## Pt$_{2}$CeO$_{4}$ [I4$_{1}$/a]
r2SCAN+U results
density: 11.07 g/cm3
energy relative to competing phases: 42 meV atom⁻¹
D(E$_{F}$): 0.85 per eV per atom

## Fe8Ga [R-3], (11-26) surface
DFT (r2SCAN) results
γ$_{surf}$: 2.48 J/m2

## BeNaP [P6$_{3}$/mmc]
hybrid DFT (HSE06) results
computed band gap E$_{g}$: 2.20 eV

## MgMo2Si2 [P4/mbm], (310) surface
DFT (r2SCAN) results
vacuum work function: 4.17 eV

## Ir$_{2}$PdO$_{6}$ [P4$_{2}$/mnm]
DFT (r2SCAN) results
volume: 10.7 A^3/atom

## Tl2CdGeTe4 [I-42m]
hybrid DFT (HSE06) results
computed direct band gap: 0.77 eV
computed E$_{g}$ (with SOC): 0.60 eV

## potassium lanthanum fluoride [P$\bar{6}$]
DFT (r2SCAN) results
Wulff-averaged surface energy: 0.58 J/m2
fractional area of the dominant set of symmetry-equivalent faces on the Wulff polyhedron: 30 %
degree of flatness of the equilibrium particle shape: 1
elongation of the Wulff polyhedron: 1.09
equilibrium morphology sphericity: 0.97
formation energy ΔE$_{f}$ for a 5 nm crystallite: -3.951 eV/atom

## MoSn$_{4}$Ti$_{15}$O$_{40}$ [P1]
r2SCANh results
volume: 10.7 A^3/atom

## LuTe3 [P21]
a learned potential, on a structure that the potential relaxed and DFT didn't results
equilibrium volume V$_{0}$ from ML force field relaxation only (no DFT relaxation): 32.71 A^3/atom
MLIP formation energy (MLIP-relaxed structure, no DFT relaxation): -0.877 eV/atom
ML-potential decomposition energy (negative if stable, structure relaxed by the potential and not by DFT): 112 meV atom⁻¹

## Ti$_{3}$La$_{2}$Rb$_{2}$O$_{10}$ [I4/mmm]
r2SCAN+U+rVV10 results
formation enthalpy: -3.33 eV/atom

## Ga$_{2}$NiSrGe [I4mm]
DFT (r2SCAN) results
elastic shear modulus: 38 GPa
Young's modulus E: 98 GPa

## Ta$_{5}$Se$_{2}$ [I4/mmm]
r2SCAN+rVV10 results
volume: 18.8 A^3/atom

## AuIrMn$_{2}$ [P4/nmm]
DFT (r2SCAN) results
bulk modulus B$_{0}$: 148 GPa

## Ru4GaAl4Ge [Pmm2]
DFT (r2SCAN) results
bulk modulus B$_{0}$: 198 GPa

## NbZr$_{2}$Te$_{3}$ [P$\bar{6}$2m]
r2SCAN+rVV10 results
bulk modulus B$_{0}$: 111 GPa

## Zr$_{5}$Sb$_{3}$O [Pnma]
DFT (r2SCAN) results
density: 7.19 g/cm3
cohesive energy per atom: 5.53 eV/atom
D(E$_{F}$): 0.428 per eV per atom

## WTiKCs$_{4}$O$_{3}$F$_{9}$ [Pm]
DFT (r2SCAN) results
formation enthalpy: -3.08 eV/atom

## Mo$_{4}$V$_{2}$N$_{7}$ [P6$_{3}$/mcm]
DFT (r2SCAN) results
bulk modulus B$_{0}$: 323 GPa

## pyrochlore scandium pyrogermanate
DFT (r2SCAN) results
density: 5.20 g/cm3
energy relative to competing phases: -8 meV atom⁻¹
cohesive energy per atom: 6.02 eV/atom

## Ca$_{3}$Ba$_{2}$B$_{2}$C$_{3}$N$_{4}$ [Fmmm]
DFT (r2SCAN) results
density: 3.81 g/cm3
energy relative to competing phases: 17 meV atom⁻¹
cohesive energy per atom: 5.53 eV/atom

## AlCd [P6$_{3}$/mmc]
r2SCAN+rVV10 results
formation enthalpy: 0.07 eV/atom

## TiHf$_{2}$Sc$_{3}$C$_{4}$ [P$\bar{3}$m1]
DFT (r2SCAN) results
remark: the magnetic order is undecided
magnetic moment per atom: 0.03 Bohr magnetons per atom

## Hf$_{3}$NiCa$_{4}$O$_{12}$ [P$\bar{1}$]
DFT (r2SCAN) results
elastic shear modulus: 98 GPa
Young's modulus E: 246 GPa

## Ni$_{2}$CuSe$_{6}$ [Pbca]
DFT (r2SCAN) results
magnetic moment per atom: 0.00 Bohr magnetons per atom